With DFT (LDA), we obtain for K_Sr (site 2 of 2) in rhombohedral BaSr2Cu intermetallic (space group R3m, No. 160) (1 in 14) (remark: doubtful: it includes the strain energy of another functional's geometry) a substitution energy E_sub of 0.77 eV.
Calculations on trigonal lithium thallium gallium fluoride (LiTl2GaF6) (space group P-3m1, No. 164) with r²SCAN+SOC yield a calculated VBM–CBM gap of 5.13 eV.
With BEEF-vdW, we obtain for S_O (4-fold site) in monoclinic lanthanum nickel oxide (La2Ni2O5) (space group C2/c, No. 15) (1 in 20) (remark: doubtful: the moment doesn't fit the electron count, so bands are partly filled on this k-mesh) a net μ_spin per cell of 7.017 Bohr magnetons and a highest spin moment of any atom of 1.344 Bohr magnetons.
With r²SCAN+SOC, we obtain for monoclinic Ti7MoCN3 (space group Cm, No. 8) an electronic density of states near the Fermi level (within about 0.4 eV) of 0.460 states/eV per atom.
Calculations on F_O (site 1 of 2) in monoclinic potassium zinc oxide (K2Zn3O4) (space group C2/c, No. 15) (1 in 16) with DFT (LDA) yield a calculated max. energy gap near EF of 1.373 eV and a calculated E_LUMO − E_HOMO of 0.000 eV.
With DFT-r2SCAN, we obtain for Ni_Cu (next to 4 Au, 4 Cu and 4 Zn) in orthorhombic Au2Cu3Zn3 intermetallic (space group Pmmm, No. 47) (1 in 12) an electronic density of states near the Fermi level (within about 0.4 eV) of 0.293 states/eV per atom.
Calculations on W_Cd in rock-salt cadmium monosulfide (space group Fm-3m, No. 225) (1 in 16) with DFT-PBEsol (remark: doubtful: the moment doesn't fit the electron count, so bands are partly filled on this k-mesh) yield a net μ_spin per cell of 3.231 Bohr magnetons and a highest spin moment of any atom of 1.732 Bohr magnetons.
With DFT-PBEsol, we obtain for Ga_Zn in kesterite CZGeS (space group I-4, No. 82) (1 in 4) a substitution energy E_sub of 0.97 eV.